Computed values

Compound; System; Method; Remark; Result
a-InGaZnO4 (low density, 5.53 g/cc); "H atom (neighbours Ga at 1.55 Å (which has 3 O); nearest O at 2.73 and 2.74 Å) at an O vacancy holding one H (charge 0; as H on metal; the missing O was bonded to 2 In and 1 Ga; nearest metals Ga at 1.7 Å, In at 2.6 Å, Ga at 2.9 Å, Zn at 3.2 Å and Ga at 3.5 Å)"; r2SCAN meta-GGA; "a learned potential made the glass; it may ionize in a larger cell; this form is never the stable one in HSE06"; s-orbital spin population in the atom's PAW sphere 0.004 electrons
amorphous gallium-zinc oxide (1:2 Ga:Zn); "Zn atom (neighbours O at 1.89, 1.95, 1.97 and 2.08 Å; nearest metal Ga at 3.04 Å; 4.85 Å from the defect) at an O vacancy (charge +1; the missing O was bonded to 2 Ga and 2 Zn; nearest metals Ga at 1.7 Å, Zn at 2.4 Å, Zn at 2.7 Å, Ga at 2.9 Å and Zn at 3.3 Å)"; LAK on r²SCAN geometries; "a learned potential made the glass; it may ionize in a larger cell; this form is never the stable one in HSE06"; "s-orbital spin population in the atom's PAW sphere 0.003 electrons; p component of the local spin magnetization in the PAW sphere 0.002 electrons; d-orbital spin population in the atom's PAW sphere 0.002 electrons"
amorphous indium-zinc oxide (1:5 In:Zn); "O atom (neighbours Zn at 1.89 Å (which has 4 O), Zn at 1.93 Å (4 O), In at 2.09 Å (5 O); 3.3 Å from the defect) at an O vacancy (charge +1; the missing O was bonded to 3 In; nearest metals In at 2.0 Å, In at 2.0 Å, In at 2.2 Å, Zn at 3.2 Å and Zn at 3.2 Å)"; r2SCAN meta-GGA; "a learned potential made the glass; it may ionize in a larger cell; this form is never the stable one in HSE06"; "s-orbital spin population in the atom's PAW sphere 0.004 electrons; p component of the local spin magnetization in the PAW sphere 0.055 electrons"
amorphous indium-zinc oxide (2:1 In:Zn); "In atom (neighbours O at 2.08, 2.09 and 2.10 Å; nearest metal Zn at 3.19 Å; 1.75 Å from the defect) with the most spin in its sphere at an O vacancy (charge +1; the missing O was bonded to 4 In; nearest metals In at 1.7 Å, In at 2.4 Å, In at 2.5 Å, In at 2.8 Å and Zn at 3.6 Å)"; HSE06 on r²SCAN geometries; "a learned potential made the glass; it may ionize in a larger cell; this form is never the stable one in HSE06"; "s-orbital spin population in the atom's PAW sphere 0.138 electrons; p component of the local spin magnetization in the PAW sphere 0.079 electrons; d-orbital spin population in the atom's PAW sphere 0.004 electrons"
amorphous In-Ga-Zn oxide (In:Ga:Zn = 1:2:1); "Ga atom (neighbours O at 1.80, 1.85 and 1.86 Å; nearest metal Zn at 2.81 Å; 1.59 Å from the defect) with the most spin in its sphere at an O vacancy holding one H (charge 0; as H on metal; the missing O was bonded to 2 Ga and 1 Zn; nearest metals Ga at 1.6 Å, Zn at 2.1 Å, Ga at 2.3 Å, Ga at 3.1 Å and Zn at 3.1 Å)"; LAK on r²SCAN geometries; "a learned potential made the glass; this form is never the stable one in HSE06"; "s-orbital spin population in the atom's PAW sphere 0.079 electrons; p component of the local spin magnetization in the PAW sphere 0.107 electrons; d-orbital spin population in the atom's PAW sphere 0.011 electrons"
amorphous gallium-zinc oxide (1:1 Ga:Zn); "O atom (neighbours Ga at 1.88 Å (which has 4 O), Ga at 1.91 Å (4 O), Ga at 1.92 Å (4 O); 2.91 Å from the defect) at an O vacancy (charge +1; the missing O was bonded to 1 Ga and 2 Zn; nearest metals Ga at 1.6 Å, Zn at 1.6 Å, Zn at 2.5 Å, Ga at 3.3 Å and Ga at 3.3 Å)"; LAK on r²SCAN geometries; "a learned potential made the glass; this form is never the stable one in HSE06"; "s-orbital spin population in the atom's PAW sphere 0.010 electrons; p component of the local spin magnetization in the PAW sphere 0.064 electrons"
amorphous In-Ga-Zn oxide (In:Ga:Zn = 1:1:2); "In atom (neighbours O at 2.10, 2.13, 2.15, 2.21 and 2.38 Å; nearest metal Zn at 3.00 Å; 2.2 Å from the defect) at an O vacancy (charge +1; the missing O was bonded to 1 In and 2 Zn; nearest metals Zn at 1.7 Å, Zn at 2.2 Å, In at 2.2 Å, Zn at 2.8 Å and In at 3.2 Å)"; HSE06 on r²SCAN geometries; "a learned potential made the glass; it may ionize in a larger cell; this form is never the stable one in HSE06"; "s-orbital spin population in the atom's PAW sphere 0.028 electrons; p component of the local spin magnetization in the PAW sphere 0.018 electrons; d-orbital spin population in the atom's PAW sphere 0.007 electrons"
a-In–Ga–Zn–O with cation ratio In:Ga:Zn = 2:1:2; "Ga atom (neighbours O at 1.83, 1.85 and 1.88 Å; nearest metal Zn at 2.83 Å; 1.68 Å from the defect) with the most spin in its sphere at an O vacancy (charge +1; the missing O was bonded to 1 In, 1 Ga and 1 Zn; nearest metals Ga at 1.7 Å, Zn at 2.0 Å, In at 2.1 Å, In at 3.3 Å and Zn at 3.4 Å)"; HSE06 on r²SCAN geometries; "a learned potential made the glass; the structure isn't a minimum in HSE06; this form is never the stable one in HSE06"; "s-orbital spin population in the atom's PAW sphere 0.062 electrons; p component of the local spin magnetization in the PAW sphere 0.086 electrons; d-orbital spin population in the atom's PAW sphere 0.009 electrons"
a-In–Ga–Zn–O with cation ratio In:Ga:Zn = 2:1:1; "In atom (neighbours O at 2.12, 2.22, 2.23, 2.26, 2.31 and 2.31 Å; nearest metal Zn at 3.17 Å; 4.57 Å from the defect) at an O vacancy (charge +1; the missing O was bonded to 3 In and 1 Ga; nearest metals In at 1.9 Å, In at 2.0 Å, Ga at 2.4 Å, In at 2.8 Å and Zn at 3.3 Å)"; HSE06 on r²SCAN geometries; "a learned potential made the glass; it may ionize in a larger cell; this form is never the stable one in HSE06"; "s-orbital spin population in the atom's PAW sphere 0.005 electrons; p component of the local spin magnetization in the PAW sphere 0.002 electrons; d-orbital spin population in the atom's PAW sphere 0.001 electrons"
amorphous In-Ga-Zn oxide (In:Ga:Zn = 3:1:1); "In atom (neighbours O at 2.02, 2.11, 2.13, 2.17 and 2.45 Å; nearest metal In at 3.24 Å; 4.25 Å from the defect) at an O vacancy (charge +1; the missing O was bonded to 2 In and 1 Ga; nearest metals Ga at 1.9 Å, In at 2.2 Å, In at 2.6 Å, In at 3.5 Å and In at 3.7 Å)"; HSE06 on r²SCAN geometries; "a learned potential made the glass; it may ionize in a larger cell; this form is never the stable one in HSE06"; "s-orbital spin population in the atom's PAW sphere 0.013 electrons; p component of the local spin magnetization in the PAW sphere 0.005 electrons; d-orbital spin population in the atom's PAW sphere 0.001 electrons"
amorphous indium-gallium oxide (1:1 In:Ga); "O atom (neighbours Ga at 1.89 Å (which has 4 O), Ga at 1.95 Å (4 O), Ga at 2.00 Å (5 O); 2.4 Å from the defect) at an O vacancy holding two H (charge +1; as H2; the missing O was bonded to 3 Ga; nearest metals Ga at 1.8 Å, Ga at 2.2 Å, Ga at 2.3 Å, Ga at 3.3 Å and In at 3.4 Å)"; HSE06 on r²SCAN geometries; "a learned potential made the glass; it may ionize in a larger cell; this form is never the stable one in HSE06"; "s-orbital spin population in the atom's PAW sphere 0.006 electrons; p component of the local spin magnetization in the PAW sphere 0.027 electrons"
amorphous gallium-zinc oxide (1:5 Ga:Zn); "O atom (neighbours Ga at 1.87 Å (which has 3 O), Zn at 1.92 Å (4 O), Zn at 2.06 Å (4 O), Zn at 2.19 Å (4 O); 2.81 Å from the defect) at an O vacancy (charge +1; the missing O was bonded to 2 Ga and 1 Zn; nearest metals Ga at 1.6 Å, Zn at 2.0 Å, Ga at 2.9 Å, Zn at 3.0 Å and Ga at 3.4 Å)"; HSE06 on r²SCAN geometries; "a learned potential made the glass; this form is never the stable one in HSE06"; "s-orbital spin population in the atom's PAW sphere 0.007 electrons; p component of the local spin magnetization in the PAW sphere 0.064 electrons"
amorphous indium-zinc oxide (1:1 In:Zn); "In atom (neighbours O at 2.15, 2.19, 2.20, 2.21, 2.21 and 2.29 Å; nearest metal Zn at 2.98 Å; 5.6 Å from the defect) at an O vacancy (charge +1; the missing O was bonded to 2 In and 1 Zn; nearest metals In at 2.0 Å, Zn at 2.1 Å, In at 2.3 Å, In at 3.1 Å and Zn at 3.8 Å)"; HSE06 on r²SCAN geometries; "a learned potential made the glass; it may ionize in a larger cell; this form is never the stable one in HSE06"; "s-orbital spin population in the atom's PAW sphere 0.002 electrons; p component of the local spin magnetization in the PAW sphere 0.001 electrons; d-orbital spin population in the atom's PAW sphere 0.000 electrons"
a-In–Ga–Zn–O with cation ratio In:Ga:Zn = 2:3:1; "Ga atom (neighbours O at 1.80, 1.85, 1.90 and 1.92 Å; nearest metal Ga at 2.65 Å; 1.84 Å from the defect) at an O vacancy (charge +1; the missing O was bonded to 2 Ga and 1 Zn; nearest metals Ga at 1.8 Å, Zn at 2.1 Å, Ga at 2.2 Å, Zn at 2.8 Å and Ga at 3.2 Å)"; LAK on r²SCAN geometries; "a learned potential made the glass; it may ionize in a larger cell; this form is never the stable one in HSE06"; "s-orbital spin population in the atom's PAW sphere 0.003 electrons; p component of the local spin magnetization in the PAW sphere 0.001 electrons; d-orbital spin population in the atom's PAW sphere 0.003 electrons"
amorphous gallium-zinc oxide (2:1 Ga:Zn); "O atom (neighbours Ga at 1.84 Å (which has 4 O), Zn at 1.91 Å (4 O), Zn at 1.99 Å (5 O); 2.96 Å from the defect) at an O vacancy holding one H (charge 0; as H on metal; the missing O was bonded to 3 Ga; nearest metals Ga at 1.5 Å, Ga at 2.0 Å, Ga at 2.7 Å, Zn at 2.8 Å and Zn at 3.4 Å)"; LAK on r²SCAN geometries; "a learned potential made the glass; this form is never the stable one in HSE06"; "s-orbital spin population in the atom's PAW sphere 0.007 electrons; p component of the local spin magnetization in the PAW sphere 0.080 electrons"
a-In–Ga–Zn–O with cation ratio In:Ga:Zn = 1:1:4; "Zn atom (neighbours O at 1.98, 2.08, 2.09 and 2.16 Å; nearest metal Zn at 2.75 Å; 1.79 Å from the defect) at an O vacancy (charge +1; the missing O was bonded to 2 Ga and 1 Zn; nearest metals Ga at 1.6 Å, Zn at 1.8 Å, Ga at 2.0 Å, Ga at 3.3 Å and Ga at 3.4 Å)"; r2SCAN meta-GGA; "a learned potential made the glass; it may ionize in a larger cell; this form is never the stable one in HSE06"; "s-orbital spin population in the atom's PAW sphere 0.019 electrons; p component of the local spin magnetization in the PAW sphere 0.017 electrons; d-orbital spin population in the atom's PAW sphere 0.015 electrons"